Calculated properties

Task: estimate the PBEsol result for MgRhGe3 in I4mm (at the lattice parameters of LaRhGe3).
Answer: mean NN distance 2.549 angstrom and mean Mg-site bond distance (CN = 17) 3.357 angstrom

Q: What does PBEsol give for a sheet of CrOBr (+3% biaxial strain in its plane)?
A: The mean NN distance is 2.166 angstrom, the thickness t measured between outermost atomic centres is 5.200 angstrom, the minimum first-shell coordination distance d_min of Br is 2.465 angstrom and the maximum distance from Br to its first-shell neighbors is 2.465 angstrom.

Q: What does PBEsol give for CsGaRe2O6 in P4/mmm (-3% biaxial (001) strain at constant perpendicular cell length)?
A: The mean NN distance is 1.974 angstrom, the minimum first-shell coordination distance d_min of Ga is 1.856 angstrom and the maximum distance from Ga to its first-shell neighbors is 1.856 angstrom.

Q: What does PBE give for VNbO4 in Pmma (uniaxially strained by +3% along [010], zero transverse strain)?
A: The mean NN distance is 1.886 angstrom, the minimum first-shell coordination distance d_min of V is 1.794 angstrom and the maximum distance from V to its first-shell neighbors is 2.091 angstrom.